First-principles data

According to DFT-PBEsol, a 3-atom Bi cluster on monolayer h-BN (unreacted with the surface) (remark: the same calculation in r2SCAN+rVV10 missed its lab check) has an energy of the heaped or upright form less the flat-lying form of 0.05 eV.

According to DFT-PBEsol, a supported Al_6 cluster on bare GaAs(110) (prior to any reaction with the substrate) (remark: the same calculation in r2SCAN+rVV10 missed its lab check; the flat form isn't level) has an energy of the heaped or upright form less the flat-lying form of 0.39 eV.

At the r2SCAN+rVV10 level, a supported W_5 cluster on bare GaN(10-10) (prior to any reaction with the substrate) (remark: this method missed its lab check; a larger cell may hold a lower, longer shape; rests on an intact structure that is metastable against reacting with the surface; the program warned about an electronic state) shows an energy of the heaped or upright form less the flat-lying form of 0.73 eV.

At the rev-vdW-DF2 level, a 3-atom Rh cluster on bare wurtzite ZnO(10-10) (unreacted with the surface) (remark: the same calculation in r2SCAN+rVV10 missed its lab check) shows an energy of the heaped or upright form less the flat-lying form of 0.88 eV.

At the r2SCAN+rVV10 level, W_5 cluster on the bare buckled-dimer Si(100) surface in its p(2×2) cell (prior to any reaction with the substrate) (remark: this method missed its lab check; an atom lies within the surface; a larger cell may hold a lower, longer shape; rests on an intact structure that is metastable against reacting with the surface; the flat form isn't level) shows an energy of the heaped or upright form less the flat-lying form of 0.42 eV.

According to RPBE, a 3-atom Ru cluster on W(110) (unreacted with the surface) (remark: the same calculation in r2SCAN+rVV10 missed its lab check) has an energy of the heaped or upright form less the flat-lying form of 3.50 eV.

According to RPBE, a 5-atom In cluster on the bare (001) surface of tetragonal, β-Mo2N-type W2N (prior to any reaction with the substrate) (remark: the same calculation in r2SCAN+rVV10 missed its lab check; the surface is metastable, as it has a lower form) has an energy of the heaped or upright form less the flat-lying form of 0.42 eV.

According to DFT-PBEsol, Ni_5/1T-HfS2 (monolayer) (prior to any reaction with the substrate) (remark: the same calculation in r2SCAN+rVV10 missed its lab check; rests on an intact structure that is metastable against reacting with the surface) has an energy of the heaped or upright form less the flat-lying form of 2.48 eV.